## tetragonal In2Ir2Co2MnTi (space group #115)
r2SCAN results
number of 5d electrons per iridium atom in filled states: 8.1
DOS-weighted average of E − EF over occupied Ir 5d states: -2.84 eV
number of 5s electrons per indium atom in filled states: 1.2
DOS-weighted average of E − EF over occupied In 5s states: -6.87 eV
number of 5p electrons per indium atom in filled states: 2.6
DOS-weighted average of E − EF over occupied In 5p states: -3.68 eV

## monoclinic C10H20O2 (space group #4)
r2SCAN+rVV10 results
number of 2p electrons per carbon atom in filled states: 3.0
C 2p-band center vs. VBM (occupied states): -3.84 eV
number of 1s electrons per hydrogen atom in filled states: 0.7
H 1s-band center vs. VBM (occupied states): -4.35 eV
number of 2p electrons per oxygen atom in filled states: 4.8
O 2p-band center vs. VBM (occupied states): -3.18 eV